Mo(C$_{6}$H$_{6}$)$_{2}$* → Mo(C$_{6}$H$_{6}$)* + C$_{6}$H$_{6}$* on Mo(321) precovered with 10.8 O atoms/nm² (slab area 1.67 × 10⁻¹⁴ cm² per cell) was studied in harmonic transition-state theory on r2SCAN+rVV10//rev-vdW-DF2 (remark: the same calculation in rev-vdW-DF2 missed its lab check on clean surfaces' barriers; the barrier may be far too high, as the top wasn't joined to the reactant; no saddle, as the path falls straight to the products; may be too fast, as any rise to the separated fragments isn't counted), where its log10 γ (reaction probability per gas-phase collision with the surface, no blocking by the layer, 300 °C) equals -10.3.

the reaction Ru(EtCp)2* → Ru(cyclo[C(CH2CH3)CCHCHCH])(EtCp)* + H* on Ru(10-15) precovered with 5.9 CO per nm² (slab area 1.69 × 10⁻¹⁴ cm² per cell) was studied in harmonic transition-state theory on rev-vdW-DF2 (remark: this method missed its lab check on clean surfaces' barriers; the barrier may be too low, as DFT didn't follow the whole path; any barrier to entering the layer is left out; may be too fast, as any rise to the separated fragments isn't counted), where its log10 γ (reaction probability per gas-phase collision with the surface, no blocking by the layer, 300 °C) equals 0.0.